Calculated properties

| Crystal | Symmetry | Case | Theory | Remark | Result | lab value |
|---|---|---|---|---|---|---|
| SnSeTe | #62 | (110) surface plane, 7.8 Å thick | HSE06 | doubtful: it includes the strain energy of another functional's geometry | surface energy per unit area 0.20 J/m2 | - |
| In3AsS3 | Cm | (010) surface, 10.1 Å film | HSE03 | - | calculated E_g^dir 1.855 eV | - |
| TaWMo₂ | #71 | (010) surface plane, 9.0 Å thick | r²SCAN+SOC | - | density of states within about 0.2 eV of the Fermi energy 0.687 states/eV per atom | - |
| ZrNbSi | Pnma | (010) surface, 3.6 Å film | PBEsol | - | density of states within about 0.2 eV of the Fermi energy 0.843 states/eV per atom | - |
| CuAlSe₂ (copper aluminum selenide) | #84 | neutral vacant selenium site (VSe), 32-site supercell | DD-RSH-CAM | - | calculated largest energy gap near the Fermi level 4.113 eV; calculated occupied-unoccupied gap 4.113 eV | undoped CuAlSe2 (I-42d): band gap = 2.67 eV (direct) |
| Nb8Ir | Fmmm | (010) surface, 9.7 Å film | r2SCAN | - | nearest-neighbor distance averaged over all atoms 2.678 Å; film thickness (nucleus to nucleus) 8.296 Å; shortest interatomic distance d_min 2.525 Å | - |
| HgGa4Sb4Te | R3m | As substituting for Sb (site 3 of 4), 1 in 16 | HSE06 | - | calculated largest energy gap near the Fermi level 0.395 eV; calculated occupied-unoccupied gap 0.395 eV | - |
| Sr₃VSi₂O₈ | #164 | neutral vacant silicon site (Va_Si), 42-site supercell | HSE06 | - | calculated occupied-unoccupied gap 0.290 eV; total spin moment per cell 5 μB; highest spin moment of any atom 1.299 μB | - |